DFT results

- GaPt2Y, (10-10) thin film, about 11 Å thick (on the ordered crystal's own axes), with Pd for the outermost Pt: r²SCAN density of states within about 0.2 eV of the Fermi level 0.507 states/eV per atom
- Al2Ru4TaTi (P4/mmm), neutral vacant Al site (site 2 of 2), 32-atom cell: r²SCAN density of states within about 0.4 eV of the Fermi level 0.675 states/eV per atom
- hafnium diselenide (HfSe2), Cl replacing Se in a sheet, 1 in 32: GGA-PBEsol work function 4.98 eV
- PtSeTe (C2/m), neutral H interstitial, 36-atom cell: GGA-PBEsol largest shift of a host atom 0.608 Å